First-principles data

rev-vdW-DF2 predicts that a bilayer of GaSe-type Ga2SeTe (Se-Ga-Ga-Te from the bottom) on GaSe-type Ga2SeTe (Te-Ga-Ga-Se from the bottom) in AbbA AbbA stacking (bottom-up stacking notation, uppercase anions) (remark: not checked against measurements; sensitive to the choice of valence shells) has an energy relative to AbbA BccB stacking of 81.43 meV per unit cell and an interlayer spacing between the facing atomic planes of 3.890 Å.